Simulation summary

| Crystal | Symmetry | Case | Theory | Remark | Result |
|---|---|---|---|---|---|
| rhombohedral NaScBi2O6 | R3 | (0001) plane strained biaxially by +3% | r²SCAN+D3(BJ) | doubtful | mean clamped-ion dielectric constant 6.258; mean long-wavelength refractive index 2.502 |
| orthorhombic Sr2Y2AgAuSe2Te4 | Amm2 | - | r²SCAN | - | mean clamped-ion dielectric constant 8.104; mean long-wavelength refractive index 2.847 |
| orthorhombic Ba4SbCl5 | Immm | - | N12 | - | mean clamped-ion dielectric constant 3.973; mean long-wavelength refractive index 1.993 |
| orthorhombic sodium thioarsenate (Na3AsS4) | Pmn21 | - | GGA-PBEsol | - | mean clamped-ion dielectric constant 3.538; mean long-wavelength refractive index 1.881 |
| monoclinic Y3Ag4InS8 | C2/m | - | GGA-PBEsol | doubtful | mean clamped-ion dielectric constant 6.350; mean long-wavelength refractive index 2.520 |
| tetragonal Ti3Pt3Ge2Si | I-4m2 | - | r²SCAN | doubtful | mean clamped-ion dielectric constant 17.06; mean long-wavelength refractive index 4.131 |
| Al4TiO8 | C2/m | - | GGA-PBEsol | - | mean clamped-ion dielectric constant 3.766; mean long-wavelength refractive index 1.941 |
| Pb3SnO6 | R-3 | - | LDA | - | mean clamped-ion dielectric constant 7.262; mean long-wavelength refractive index 2.695; softest optical mode frequency at q = 0 (negative if unstable) 72.86 cm^-1 |